Simulation summary

According to r2SCAN with HSE06 band edges, a substitutional Sb impurity at the Sn site (Sb_{Sn}) in Sn₃Ba₄O₁₀ (#139) (4e site at (0, 0, 0.14), most favorable growth conditions for the defect) has a formation energy with Fermi level in mid gap of -1.45 eV.
At the r2SCAN with HSE06 band edges level, Li on Ba's site in LiBa2ReN4 (P21/m) (site 2e at 0.69 0.25 0.42) (remark: further charges may be stable) shows a unpaired electrons (charge 0) of 1 and a unpaired electrons (charge -1) of 0.00.
At the r2SCAN+rVV10 with HSE06 band edges level, Li on Ca's site in CaAgSbTe3 (P21/m) shows a transition level above valence band (0/-1) of 0.00 eV and a transition level below conduction band (0/-1) of 1.21 eV.
According to r2SCAN, the (010) surface of BiZn2VO6 (P-1) (ending in ZnO over O, from the bulk band edges) has an ionization potential of 6.71 eV.
According to HSE06, MnF₃(100) surface (#15) (terminated by a half-occupied layer of F over F and Mn, from the bulk band edges) has an ionization potential of 9.12 eV.
According to HSE06, W migration by the interstitial mechanism in CaF2 (Fm-3m) (fluorite-type, charge +2) (remark: 4 of the search's elastic bands or relaxations gave no result, which could hide a lower path; r2SCAN's barrier changed by -0.58 eV from the smaller supercell to the larger, so it may not be converged in the cell's size; The program warned of excitonic_instability at the lowest form or on the highest hop, so an electronic state may not be the lowest; At the highest saddle the closed shell isn't the lowest electronic state) has a migration barrier (in all three dimensions) of 3.65 eV.
According to HSE06, the (110) surface of Ga7AlAs8 (F-43m) (ending in Ga4As4 over Ga3AlAs4, from the bulk band edges) has an ionization potential of 5.37 eV.
According to HSE06, the (0001) surface of Mg3BiSb (P3m1) (ending in half a plane of Mg over Sb, from the bulk band edges) has an ionization potential of 3.77 eV.
At the r2SCAN with HSE06 band edges level, Sb on Ge's site in In2Ge2O7 (Fd-3m) (remark: further charges may be stable) shows a transition level above valence band (+1/0) of 3.08 eV and a transition level below conduction band (+1/0) of 0.01 eV.
At the r2SCAN level, a dilute P impurity in FeB-type HfSi (#62) (remark: it replaces Si) shows a heat of solution at saturation of 0.92 eV and a change of volume of -1.9 Å³ per solute atom.
At the DD-RSH-CAM level, Mn on Zn's site in Zn3WN4 (Pmn21) (site 4b at 0.25 0.33 0.5) shows a transition level above valence band (+1/0) of 0.46 eV and a transition level below conduction band (+1/0) of 3.75 eV.
According to r2SCAN, YSe₂(100) surface (#14) (terminated by Se over Y, from the bulk band edges) has an ionization potential of 5.32 eV.